Simulation summary

* argon solute at the Σ9 (114)[1-10] coincidence-site-lattice symmetric tilt boundary in bcc molybdenum, most stable site, one solute atom per 0.84 nm²: r²SCAN shortest Ar-Mo distance from the solute 2.53 Å, q_Bader of the Ar solute -0.19 e, Voronoi cell volume of the Ar solute 20.5 Å^3